Computed values

- amorphous oxide with a metal composition of In:Ga:Zn = 2:1:3, In atom (neighbours O at 2.10, 2.11, 2.15, 2.27 and 2.41 Å; H at 1.90 Å; nearest metal In at 3.17 Å; 1.9 Å from the defect) at an O vacancy holding one H (charge -1; as H on metal; the missing O was bonded to 2 In and 2 Zn; nearest metals In at 2.2 Å, In at 2.3 Å, Zn at 2.4 Å, Ga at 2.9 Å and Zn at 3.0 Å): HSE06 on r2SCAN geometries (remark: such values missed their lab check, which had only other elements; a learned potential made the glass; it may ionize in a larger cell; metals trap two of the electrons, and in HSE06 such forms are almost never as stable as charge +1; the sign means little, as η is near 1) ¹¹⁵In nuclear quadrupole coupling constant (C_Q) -155 MHz, electric-field-gradient (EFG) asymmetry η 0.93
- clean Ru(0001), band of the Ru-F stretch of F bonded to Ru and W (2 modes per cell) at the reacting site after the step WF4* → WF3* + F* (earlier: WF6 dissociates at its bond to F, then the fragment gives F to the face), 1.0 nm² surface cell: rev-vdW-DF2 (remark: the product may have lower forms) mean bond distance of the stretching bonds 2.234 angstrom
- O vacancy close to the Ge(001)/Al2O3 interface, 6.0 Å into the amorphous Al2O3 from interface 1, the upper (001) face of Ge against Al2O3, total charge +1, reaction: H in the O vacancy → the vacancy + H on a nearby anion: r2SCAN (remark: one path at one site in one model; a route with other bond changes is lower; only H's modes are counted; not checked against measurements) zero-point vibrational energy (ZPVE) correction to the forward barrier height, with H -0.052 eV, ZPE correction to the forward barrier (D) -0.037 eV, ΔZPE‡_rev (H) -0.178 eV, zero-point energy correction to the reverse barrier for deuterium -0.126 eV, ΔE_ZPE (reaction, H) 0.126 eV, ZPE correction to ΔE_rxn with D in place of H 0.089 eV
- amorphous Ga-Zn oxide (Ga:Zn = 1:1), O atom (bonded to 2 Ga and 1 Zn; 2.74 Å from the defect) at interstitial H (charge -1; as H on metal; nearest metals Zn at 1.6 Å, Zn at 1.7 Å, Ga at 2.8 Å, Ga at 3.3 Å and Zn at 3.4 Å): LAK on r2SCAN geometries (remark: such values missed their lab check; a learned potential made the glass; usually not the lowest form at this charge; includes a lasting rearrangement of the glass) nuclear quadrupole coupling constant C_Q of ¹⁷O 3.53 MHz
- c-indium(III) oxide, complex of an interstitial H atom and O-site C (H_{i}–C_{O}), N↑ − N↓ equivalent to 1 μB at q = +2 and 0 μB at q = +1: r2SCAN (remark: it has rearranged away from the named sites; one charge is never the lowest (negative U)) total mass-weighted distortion ΔQ (+2/+1) 2.72 amu^½ Å, ΔR_max between charge states +2 and +1 0.17 angstrom
- TiN(001)/ZrO2(010)/TiN(001) heterostructure with ZrO2 in the monoclinic phase, Ti atom (bonded to 4 N at 2.04 to 2.14 Å and 1 O at 2.23 Å; 3.3 Å from the defect's centre; in the electrode's outer plane) at Al on N's site (2.4 Å into the monoclinic ZrO2(010) from the electrode's outer plane) in a stack: LAK ΔSCF on r2SCAN geometries (remark: atoms' shifts narrowly missed their lab check; one small model of the interface; the stack has a lower, rebuilt form; includes a wider rearrangement of the stack; atoms move off their sites; the stack's own moments are left out) Ti 2p chemical shift relative to the same atom in the absence of the defect -0.38 eV
- adsorbate-free rutile-type TiO2(110), ordered monolayer of the phosphonic acid C11H23O3P (R-PO(OH)2 → RPO3H* + H*, R = undec-10-enyl, H* on a surface anion), packing density 5.23 molecules/nm², 2 per supercell: rev-vdW-DF2 (remark: this kind of calculation missed its lab check; sensitive to the slab's thickness; such tilts were far too large; not every molecule is bonded to the surface; protons moved, so the layer isn't quite the equation's product) average angle between the molecular tails and the surface normal 23.5 deg
- amorphous oxide with a metal composition of In:Ga:Zn = 2:3:1, O atom (neighbours Ga at 1.81 Å (which has 4 O), Ga at 1.87 Å (4 O), Zn at 1.92 Å (4 O); 2.65 Å from the defect) at an O vacancy (charge 0; the missing O was bonded to 1 In, 2 Ga and 1 Zn; nearest metals In at 1.6 Å, Ga at 1.7 Å, Ga at 2.3 Å, Zn at 2.8 Å and Ga at 3.4 Å): r2SCAN ΔSCF (remark: not checked against measurements; a learned potential made the glass) EB(O 1s) − ⟨EB(O 1s, defect-free film)⟩ 0.63 eV